Simulation summary

Calculations on LiO₂Ta [P6₃/mmc, no. 194] with r2SCAN yield a bulk modulus B0 of 169 GPa. Calculations on ordered Sn₀.₂Ge₀.₈ [I4₁/a, no. 88] with r2SCAN+rVV10 yield a bulk modulus B0 of 66 GPa. With r2SCAN, we obtain for AlGe₂Ru₂ [I4/mmm, no. 139] a bulk modulus B0 of 190 GPa. Calculations on Ge₄Hf₂ScY₂ [P2₁/c, no. 14] with r2SCAN yield a bulk modulus B0 of 103 GPa. With r2SCAN+rVV10, we obtain for GaGe₄KSe₁₀ [I-4, no. 82] a bulk modulus B0 of 14 GPa. Calculations on Be₂H₆Ru [R-3, no. 148] with r2SCAN yield a bulk modulus B0 of 42 GPa. With r2SCAN, we obtain for BeGa2Al2O7 [P21] a bulk modulus B0 of 222 GPa. Calculations on Au₅Hf₁₂Os₄Re₅ [C2/m, no. 12] with r2SCAN yield a bulk modulus B0 of 198 GPa. With r2SCAN, we obtain for LiAlSi2N4 [Pc] a bulk modulus B0 of 191 GPa. Calculations on yttrium oxytungstate [C2/c, no. 15] with r2SCAN yield a bulk modulus B0 of 130 GPa. Calculations on CoNiBeSi [F-43m] with r2SCAN yield a bulk modulus B0 of 219 GPa. With r2SCAN+U+rVV10, we obtain for CuGd₂O₄Tl [P-3m1, no. 164] a bulk modulus B0 of 105 GPa. Calculations on LiThPtIn [F-43m] with r2SCAN yield a bulk modulus B0 of 106 GPa. Calculations on Bi₂ScZr [R-3m, no. 166] with r2SCAN+rVV10 yield a bulk modulus B0 of 77 GPa. Calculations on AcFO₃₁Rb₃₂Ti₇ [P1, no. 1] with r2SCAN yield a bulk modulus B0 of 32 GPa. With r2SCAN, we obtain for Li6O2Te [Fd-3m] a bulk modulus B0 of 48 GPa.